Simulation summary

1. adsorbate-free GaSb(110), etch step *SbH + HCl(g) → Cl (on 1 Ga) + *SbH-H (HCl splitting its H-Cl bond; once the site has reacted with 1 HCl), computational cell spanning 1.58 nm² in the surface plane: r2SCAN+rVV10 Sb-H distance at the transition state (a bond that the reaction forms) 1.95 Å, scissile Cl–H bond length in the transition structure 1.69 Å, lower bound on the imaginary frequency of the transition state 502 cm^-1